Calculated properties

With DFT-PBEsol, we obtain for S substituting for O (next to 4 Ba and 2 Sr) in Ba3SrO4 (space group Cmmm) (25% S) a calculated largest Eg near the Fermi energy of 2.265 eV and a calculated E_LUMO − E_HOMO of 2.265 eV.
With hybrid DFT (HSE06), we obtain for substitutional P on the C site (P(C)) (site 3 of 5) in TiSi₄C₅ (space group #8) (with 4% phosphorus) a calculated largest Eg near the Fermi energy of 2.110 eV and a calculated E_LUMO − E_HOMO of 0.000 eV.